Calculated properties

DFT-r2SCAN predicts that an O atom (bonded to 3 In and 1 Zn; 3.67 Å from the defect) at interstitial H (charge +1; as a hydroxyl; nearest metals In at 2.6 Å, In at 2.7 Å, In at 2.8 Å, Ga at 2.8 Å and Zn at 2.9 Å) in melt-quenched amorphous InGaZnO₄ (quench rate 270 K/ps) (remark: such values missed their lab check; a learned potential made the glass; includes a lasting rearrangement of the glass) has a quadrupole coupling C_Q of ¹⁷O of 1.51 MHz and a field-gradient asymmetry η of 0.40.
r²SCAN with semicore states gives an O atom (bonded to 3 Ga at 1.87 to 2.18 Å) in amorphous In-Ga oxide (In:Ga = 1:1) (defect-free, quenched sample 2) (remark: such values missed their lab check; a learned potential made the glass) a quadrupole coupling C_Q of ¹⁷O of 6.63 MHz.
DFT-r2SCAN gives an O atom (neighbours Zn at 1.91 Å (which has 4 O), In at 2.10 Å (6 O), In at 2.24 Å (5 O), In at 2.36 Å (6 O); 3.84 Å from the defect) at an O vacancy holding one H (charge -1; as H on metal; the missing O was bonded to 2 In and 2 Ga; nearest metals Ga at 1.8 Å, Ga at 2.2 Å, In at 2.3 Å, In at 2.3 Å and Ga at 3.4 Å) in a-InGaZnO (In:Ga:Zn = 4:1:1) (remark: such values missed their lab check; a learned potential made the glass; the structure isn't a minimum in HSE06; it may ionize in a larger cell; metals trap two of the electrons, and in HSE06 such forms are almost never as stable as charge +1) a quadrupole coupling C_Q of ¹⁷O of -4.55 MHz and a field-gradient asymmetry η of 0.55.
LAK on r²SCAN geometries gives an O atom (bonded to 1 Ga and 2 Zn; 2.93 Å from the defect) at an O vacancy holding one H (charge +1; as H on metal; the missing O was bonded to 2 Ga and 1 Zn; nearest metals Zn at 1.9 Å, Ga at 1.9 Å, Ga at 1.9 Å, Ga at 3.2 Å and Ga at 3.4 Å) in a-InGaZnO (In:Ga:Zn = 1:1:4) (remark: such values missed their lab check; a learned potential made the glass; the sign means little, as η is near 1) a quadrupole coupling C_Q of ¹⁷O of -3.85 MHz.
DFT-r2SCAN predicts that an O atom (of a hydroxyl; neighbours Ga at 1.91 Å (which has 4 O), Ga at 1.95 Å (5 O); H at 1.016 Å; 1.02 Å from the defect) at interstitial H (charge +1; as a hydroxyl; nearest metals Ga at 2.3 Å, Ga at 2.5 Å, In at 2.7 Å, In at 3.1 Å and In at 3.3 Å) in amorphous ternary oxide containing indium and gallium in a mole ratio of 2 to 1 (remark: such values missed their lab check; a learned potential made the glass; includes a lasting rearrangement of the glass) has a quadrupole coupling C_Q of ¹⁷O of 5.11 MHz and a field-gradient asymmetry η of 0.41.
LAK on r²SCAN geometries gives an O atom (bonded to 2 In and 2 Zn; 3.11 Å from the defect) at an O vacancy holding two H (charge 0; as two H on metals; the missing O was bonded to 3 In and 1 Zn; nearest metals In at 2.0 Å, In at 2.5 Å, Zn at 2.5 Å, In at 2.7 Å and In at 2.8 Å) in a-InGaZnO (In:Ga:Zn = 5:1:3) (remark: such values missed their lab check; a learned potential made the glass; includes a lasting rearrangement of the glass) a quadrupole coupling C_Q of ¹⁷O of 2.60 MHz.
r²SCAN with semicore states predicts that an O atom (bonded to 3 In at 2.06 to 2.15 Å) in a-InGaZnO (In:Ga:Zn = 10:1:1) (pristine structure from quench run 2) (remark: such values missed their lab check; a learned potential made the glass) has a quadrupole coupling C_Q of ¹⁷O of 5.01 MHz.
DFT-r2SCAN gives an O atom (bonded to 3 In and 1 Ga at 1.91 to 2.40 Å) in a-InGaZnO (In:Ga:Zn = 2:1:1) (pristine structure from quench run 1) (remark: such values missed their lab check; a learned potential made the glass) a quadrupole coupling C_Q of ¹⁷O of 2.87 MHz and a field-gradient asymmetry η of 0.30.